Formula & Space group & Theory & Remark & Energy of mixing from Mg2HgZnS4 and Cd2HgZnS4 in the I-42m structure [meV/atom] \\
\hline
tetragonal ordered Mg0.25Cd0.25Hg0.25Zn0.25S & I-4 & WC & doubtful: it includes the strain energy of another functional's geometry & 0.196 \\